First-principles data

DFT-r2SCAN run on AlCZr2 MAX phase (#194), dilute Te dopant finished: ΔH_sol(Te on C site) = 2.58 eV, heat of solution of tellurium on the carbon sublattice at the solubility limit = 4.39 eV, volume change per Te atom substituting for C = 21.4 Å^3
DFT-r2SCAN run on Al3Th (#194) finished: elastic shear modulus = 46 GPa, modulus of elasticity in tension = 117 GPa